Task: estimate the AM05 result for tetragonal WCu2Al [P4/mmm].
Answer: average DOS within approximately ±0.2 eV of the Fermi level 0.250 states/eV per atom and average v_F 6.854 10⁵ m/s

Task: estimate the SCAN+rVV10 result for trigonal CaMgPd2Si2 [P-3m1] (+1% uniaxial strain along [11-20]).
Answer: average DOS within approximately ±0.2 eV of the Fermi level 0.380 states/eV per atom

Task: estimate the WC result for cubic Zn7Sn [Fm-3m].
Answer: average DOS within approximately ±0.2 eV of the Fermi level 0.303 states/eV per atom

Task: estimate the MS1 result for tetragonal W5Mo4 [I4/mmm] (+4.5% uniaxial strain along [110]).
Answer: average DOS within approximately ±0.2 eV of the Fermi level 0.496 states/eV per atom